Calculated properties

Li2AgIrF8 in Cmmm
functional: hybrid DFT (HSE06)
sizes of the largest moments within atomic spheres (Ag): 0.57 μB
sizes of the largest moments within atomic spheres (Ir): 0.55 μB
sizes of the largest moments within atomic spheres (F): 0.11 μB

NdAlO₃ in R-3c
functional: DFT (r2SCAN)
distance to the next valence band: 0.12 eV

Sc2GeSi in P21/m
functional: DFT (r2SCAN)
permittivity at 633 nm (ε1): 6.0
permittivity at 633 nm (ε2): 13

In2Ti2O7 in C2/m
functional: DFT (r2SCAN)
energy above hull: 33 meV/atom
cohesive energy: 5.72 eV/atom
density: 4.82 g/cm³

Rb₂Ag₂PdCl₆ in C2/m
functional: hybrid DFT (HSE06)
calculated band gap: 2.8 eV

MgPd3O6 in Cmmm
functional: DFT (r2SCAN)
mean electron mass: 1.80 electron masses

SrSnS₂ in P2₁/c, Sn-119 Mossbauer data
functional: r²SCAN+rVV10
isomer shift against CaSnO3 or SnO2 (Sn): 3.07 mm/s
quadrupole splitting (Sn): 1.32 mm/s
field gradient Vzz (Sn): -15.8 ×10²¹ V/m²
field gradient's asymmetry (Sn): 0.25

Ca₂IrZn₃ in R-3m
functional: DFT (r2SCAN)
width of hyperbolic range: 0.00 eV
mean interband ε2 from 800 to 2500 nm: 32